Computed values

r2SCAN meta-GGA run on Ta5GaSi3 [Pnma], (301) surface finished: WF = 4.42 eV
r2SCAN meta-GGA run on Pt6Cu3H (platinum copper hydride) [No. 59], (301)-oriented surface finished: WF = 5.48 eV
GGA-PBEsol run on KLa2Te3 (potassium lanthanum telluride) [No. 194], (0001)-oriented surface finished: WF = 1.21 eV
r2SCAN meta-GGA run on RaTaO3 (radium tantalum oxide) [No. 221], (100)-oriented surface finished: WF = 1.80 eV
GGA-PBEsol run on Ir4BeB2P [No. 140], (112)-oriented surface finished: WF = 5.10 eV
r2SCAN meta-GGA run on BaNi2P4 (barium nickel phosphide) [No. 70], (100)-oriented surface, non-spin-polarized finished: WF = 3.75 eV
r2SCAN meta-GGA run on CaTa8C8 [Cmmm], (010) surface finished: WF = 2.57 eV
r2SCAN meta-GGA run on NiGaGe [R-3m], (0001) surface, no spin finished: WF = 4.87 eV